Calculated properties

Within r²SCAN, fcc Cu symmetric tilt Σ5 (310)/[001] GB with Re solute (1 solute atom per 0.81 nm²) (remark: not checked against measurements) is found to have a solute segregation energy at the fracture surface, lowest-energy site of both surfaces, relative to a substitutional site in bulk Cu (negative means attraction to the surface) of -0.31 eV.